DFT results

| Compound | System | Theory | Remark | Result |
|---|---|---|---|---|
| methylated amorphous SiO2 (a model of SiOCH), with 2.8 Si-CH3 and 1.4 OH per nm² | reaction O-H* + MoOCl4 → O-MoOCl3* + HCl, 1.45 nm² cell, gas at 10 Pa | transition-state theory on HSE06-D3(BJ)//r²SCAN+rVV10 | r2SCAN+rVV10 missed its lab check on sticking probabilities; one patch of a glass that a learned potential made; the slab may have a lower form | lg(r_net / s⁻¹) per site, competing pathways excluded, T = 150 °C 1.7; lg(r_net / s⁻¹) per site, competing pathways excluded, T = 250 °C 1.2; lg(r_net / s⁻¹) per site, competing pathways excluded, T = 350 °C 0.8; lg(r_net / s⁻¹) per site, competing pathways excluded, T = 450 °C 0.6 |
| Ce substituting for Hf at the 180° domain wall on (100) in ferroelectric orthorhombic (Pca2_1) Hf0.5Zr0.5O2 | with the tetragonal pattern reversed and the polar layers in register, cations ordered in planes that alternate along c, charge 0, defect at (0, 0, 0) of the non-polar parent's cell, one defect per 51 Å² of wall | r²SCAN on r²SCAN+rVV10 geometries | not checked against measurements | magnitude of ΔE between the domains on either side of the wall 0.000 eV |
| Mo((CH3)3CN)Cl adsorbed on Mo(110) | - | RPBE//rev-vdW-DF2 | the same calculation in rev-vdW-DF2 missed its lab check | ΔE_form, energy zero set by solid Mo and CH4, NH3, HCl and H2 gases 2.35 eV |
| H-passivated diamond(111) with a single H on each top-layer C | band of the bend of CH bonded to three C (mixed with the motion of the slab's own bonds; 8 modes per cell) at the reacting site after the step C-H* + MoO2Cl2 → C-MoO2Cl* + HCl, in-plane cell area of 0.9 nm² | r²SCAN+rVV10 | not checked against measurements; the product may have lower forms | IR band intensity per simulation cell (electric field along the surface normal) 2.0 km/mol |